{"compound": "Mo(110) (clean surface)", "system": "reaction aniline → C6H6N* + H* (by C-H scission), 1.12 nm² surface unit cell", "method": "optB88-vdW//r2SCAN+rVV10", "remark": "r2SCAN+rVV10 missed its lab check on barriers", "activation barrier from the adsorbed state [eV]": 0.90, "transition-state level, with the zero of energy at the separated reactants [eV]": -2.03}
{"compound": "gaseous Al(SiH3)2", "system": "name: bis(silyl)aluminium", "method": "r2SCAN-D4//ωB97X-D3(BJ)", "remark": "not checked against measurements", "IE_v [eV]": 7.32, "ionization energy (adiabatic) [eV]": 6.53, "EA_v [eV]": 1.11, "electron affinity E(optimized neutral) − E(optimized anion) [eV]": 1.71, "anion vertical electron detachment energy (VEDE) [eV]": 2.17}
{"compound": "atomic O surface species on the Si-terminated (110) face of Mo₃Si", "method": "rev-vdW-DF2", "shortest O–Si bond length between adsorbate and surface [Å]": 1.70, "shortest O–Mo bond length between adsorbate and surface [Å]": 2.14}
{"compound": "OH-terminated α-cristobalite SiO₂(101) with 4.9 single Si-OH groups per nm²", "system": "band of the bend of OH bonded to Si (the higher in wavenumber of 2 such; one mode per cell) at the reacting site before the step O-SiH2I* + H2O → O-SiH2(OH)* + HI (earlier: SiH2I2 binds at O-H and loses I as HI), 1.6 nm² supercell", "method": "r2SCAN+rVV10", "remark": "such values missed their lab check in r2SCAN+rVV10", "vibrational frequency in the harmonic approximation [cm^-1]": 913, "harmonic frequency with H replaced by D [cm^-1]": 659}